Simulation summary

At the r²SCAN level, PtPd₂Cu₉ intermetallic in I4/mmm, #139 (ordered I4/mmm structure with 56% unlike-atom pairs) shows a calculated density of 10.88 g cm⁻³, a mean nearest-neighbor separation of 2.596 angstrom, a length of lattice vector a of 5.198 angstrom and a c of 22.14 angstrom.
According to HSE, sodium lead bromide (Na₂PbBr₄) in C2/m, #12 has a calculated density of 4.029 g cm⁻³, a mean nearest-neighbor separation of 2.968 angstrom, a length of lattice vector a of 14.60 angstrom, a lattice constant b of 4.215 angstrom, a c of 9.448 angstrom and a lattice angle β of the conventional cell of 125.7 °.